{"formula": "amorphous InGaZnO4", "case": "O atom (bonded to 2 In and 1 Ga; 3.82 Å from the defect) at an O vacancy holding two H (charge +2; as one H on metal and a hydroxyl; the missing O was bonded to 3 In; nearest metals In at 2.0 Å, In at 2.1 Å, In at 2.3 Å, Zn at 3.1 Å and In at 3.2 Å)", "xc": "DFT-r2SCAN", "remark": "such values missed their lab check; a learned potential made the glass", "¹⁷O quadrupole coupling C_Q (eQV_zz/h) [MHz]": 5.22, "η (EFG)": 0.48}